Simulation summary

Task: estimate the r2SCAN+U result for PdFe₂Na₃O₆ [C2/m].
Answer: crystallographic density Dx 4.86 g/cc and signed distance to the hull of all other phases (positive above) 44 meV per atom

Task: estimate the r2SCAN+rVV10 result for 3R-niobium disulfide.
Answer: crystallographic density Dx 4.40 g/cc and signed distance to the hull of all other phases (positive above) -10 meV per atom
Experimentally, it has a density of 4.4 g/cm³ (rhombohedral, 298 K).

Task: estimate the r2SCAN result for Nb₅Se₄ [I4/m].
Answer: crystallographic density Dx 7.60 g/cc, signed distance to the hull of all other phases (positive above) 12 meV per atom, cohesion energy 5.50 eV atom⁻¹ and D(EF) 0.54 per eV per atom

Q: What does r2SCAN give for VMnF₆ [P2₁/c]?
A: The crystallographic density Dx is 3.44 g/cc, the signed distance to the hull of all other phases (positive above) is -17 meV per atom and the cohesion energy is 4.73 eV atom⁻¹.

Q: What does PBE give for ordered GeTe₀.₅Se₀.₂₅S₀.₂₅ [P1]?
A: The crystallographic density Dx is 5.35 g/cc and the cohesion energy is 3.32 eV atom⁻¹.

Q: What does PBE give for InAgF₄ [I-4m2]?
A: The crystallographic density Dx is 4.32 g/cc, the signed distance to the hull of all other phases (positive above) is 7 meV per atom and the cohesion energy is 3.56 eV atom⁻¹.

Task: estimate the r2SCAN+rVV10 result for AgIn5Po8 [P-4].
Answer: crystallographic density Dx 7.46 g/cc, signed distance to the hull of all other phases (positive above) -2 meV per atom, cohesion energy 2.81 eV atom⁻¹ and D(EF) 0.00 per eV per atom

Task: estimate the r2SCAN+U+rVV10 result for clinopyroxene manganese metagermanate.
Answer: crystallographic density Dx 4.94 g/cc and signed distance to the hull of all other phases (positive above) 15 meV per atom
Measurements on MnGeO3 (orthopyroxene, Pbca) find a density of 4.777 g/cm³ (calculated from lattice constants, X-ray diffraction).

Q: What does r2SCAN give for magnesium tin nitride [Pmc2₁]?
A: The crystallographic density Dx is 5.12 g/cc, the signed distance to the hull of all other phases (positive above) is -106 meV per atom and the cohesion energy is 4.13 eV atom⁻¹.

Task: estimate the r2SCAN+rVV10 result for ScLuLi₂Te₄ [P-3m1].
Answer: crystallographic density Dx 5.86 g/cc, signed distance to the hull of all other phases (positive above) 2 meV per atom and cohesion energy 4.18 eV atom⁻¹

Task: estimate the r2SCAN+rVV10 result for GaFe₃S₆ [P1].
Answer: crystallographic density Dx 3.38 g/cc, signed distance to the hull of all other phases (positive above) 106 meV per atom and cohesion energy 4.14 eV atom⁻¹

Q: What does r2SCAN give for Cd₂YbSb₂ [P-3m1]?
A: The crystallographic density Dx is 7.49 g/cc, the signed distance to the hull of all other phases (positive above) is -61 meV per atom, the cohesion energy is 2.41 eV atom⁻¹ and the D(EF) is 0.17 per eV per atom.